First-principles data

## WFe (P4/nmm), (2+2) SL
DFT-PBEsol results
remark: not the ground state
resistivity times mean free path, ρλ (mean over directions): 8.163 10⁻¹⁶ Ω m²
resistivity times mean free path, ρλ (in the basal plane): 8.348 10⁻¹⁶ Ω m²
resistivity times mean free path, ρλ (along c): 7.817 10⁻¹⁶ Ω m²